First-principles data

We ran ωB97M-V//ωB97X-D3(BJ) on gaseous LaCl2(PH3) (name: dichloro(phosphine)lanthanum) (remark: not checked against measurements; a ground state's spin is unsure) and found that its adiabatic electron affinity EA_ad is 0.89 eV.
We ran HSE06 on r2SCAN+rVV10 geometries on a free-standing (100) film of 6 cation layers cut from antipolar orthorhombic (Pbca) HfO2 (indexed on a 10.0 × 5.2 × 5.0 Å cell, with 1 × (O replaced by 2 Cl) on each face per 26 Å² cell) (remark: not checked against measurements) and found that its E_surf (mean of both faces, relative to the crystal and free HCl and H2O at 0 K) is 1.18 J m-2, its E_rel w.r.t. bulk monoclinic P21/c, HCl(g) and H2O(g) at 0 K is 379.9 meV per cation, its E_rel of the parent crystal (reference: bulk monoclinic P21/c) is 57.8 meV per cation, its ΔE_rxn per O exchanged for 2 Cl (clean-slab reference, HCl consumed, H2O formed, negative if favored) is -1.269 eV, its magnitude of the vacuum-level offset between the two faces is 0.00 eV and its ionization energy shift with respect to the bare film (referenced to the bulk band edge, average of both faces) is 1.09 eV.
When a surface O atom (bonded to H and 2 Al, and to Zr of the adsorbate; 0.1 Å above the adsorbate-free surface's top heavy atom) beside the adsorbed product of the step O-H* + O-ZrCl3* → (O)2ZrCl2* + HCl (earlier: ZrCl4 binds at O-H and loses Cl as HCl) on hydroxyl-terminated α-Al2O3(0001) at a bridging OH coverage of 15.3 nm⁻² (adsorption density 0.73 nm⁻²) is calculated with r2SCAN ΔSCF on r2SCAN+rVV10 geometries (remark: its lab check passed, but had no case like this; the product may have lower forms), the E_B(O 1s) (adsorbate-free surface E_vac = 0, calibrated to one experimental line) is 536.15 eV, the XPS chemical shift of O 1s from the substrate component is 1.91 eV, the O 1s XPS shift due to initial-state effects, measured from the substrate's own peak is 1.48 eV and the O 1s XPS shift due to final-state effects, measured from the substrate's own peak is 0.43 eV.
When the aqueous oxidation of the Si-Si bond of Si(OH)3-SiH3 (a cluster model of silicon) by H2O2 with HCl (3 further explicit waters, etchant at 1 mol/L, its parts already together, multistep oxidation) is calculated with LC-ωPBE-D3(BJ)/SMD//B3LYP-D4 (remark: this method missed its lab check; the change with temperature is unreliable), the log10 of the per-bond transition state theory rate in s⁻¹ at 80 °C with 1 M preformed etchant complex is -4.6.
We ran scalar-relativistic LDA on a pair of neutral Si and Au atoms in vacuum (head-on impact, CM-frame energies, lowest electronic state obtained) (remark: not checked against measurements) and found that its minimum approach distance at an energy of 1000 eV is 0.577 Å and its minimum approach distance at an energy of 3000 eV is 0.4038 Å.
We ran r²SCAN on interstitial Si in zinc-blende AlAs (F-43m) (remark: the guest may have taken a host atom's site) and found that its nearest-neighbor Si-As distance (charge state +4) is 2.37 Å.
We ran optB88-vdW//rev-vdW-DF2 on the reaction Ni(CH2CHCH)(Cp)* → Ni(Cp)* + CH2CHCH* on Si-terminated NiSi2(111) (remark: this method puts whole depositions too far uphill) and found that its ΔE_rxn (species adsorbed separately) is -0.55 eV.
When interstitial O in amorphous Ga2O3 (at a site where it rests at charge 0 as a peroxide ion, with O bonded to Ga at 1.97 Å, Ga at 1.98 Å, and O bonded to Ga at 1.94 Å, Ga at 1.95 Å, Fermi level at the conduction band minimum, against ½O2) is calculated with HSE (remark: a learned potential made the glass; not checked against measurements, and a related check on crystals missed; a single hole may be bound too weakly; one site in one model), the energy required to form the defect in charge state -1 is -0.32 eV.
When a pair made of a vacant Al site and a La-for-Al substitution in wurtzite AlN (P63mc) (in the lowest-lying minimum on its diffusion path) is calculated with GGA-PBEsol (remark: not checked against measurements), the min eig(P_ij), elastic dipole tensor, q = -3, E_F − E_VBM = 0 (positive for expansion) is -2.8 eV, the intermediate principal value of the force dipole tensor (elastic dipole, positive for dilation of the crystal) in the -3 charge state, E_F at the valence band top is 36.8 eV and the highest principal component of the elastic dipole tensor, P_max (charge state -3, Fermi level at the valence band maximum, positive for expansion of the host) is 40.0 eV.
When the surface reaction TiF2(ads) + H(ads) → TiF(ads) + HF(ads) on N/Ti-terminated TiN(100) is calculated with RPBE//rev-vdW-DF2 (remark: freeing the products takes more than this barrier; a reactant or product has no intact minimum), the E_act vs. separately adsorbed reactants is 2.25 eV.
When the gas-phase reaction ZnMe(O2CH) → ZnMe + O2CH is calculated with a collision-limit estimate on ωB97M(2)//PBE0-D3(BJ) (remark: not checked against measurements), the log10 of an upper bound on the high-pressure rate constant in s⁻¹ at 200 °C is -31.9, the log10 of an upper bound on the high-pressure rate constant in s⁻¹ at 300 °C is -23.1 and the log10 of an upper bound on the high-pressure rate constant in s⁻¹ at 400 °C is -17.0.
We ran DD-r2SCAN on S on O's site in α-quartz SiO2 (P3221) (net spin 1 μB at charge +1 and 0 μB at charge 0) (remark: such barriers missed their lab check, and real ones can be far lower) and found that its E_b,p (classical, CC diagram, q = 0 before capture) is 1.07 eV and its Marcus-theory energy barrier to hole capture, initial charge 0 is 0.91 eV.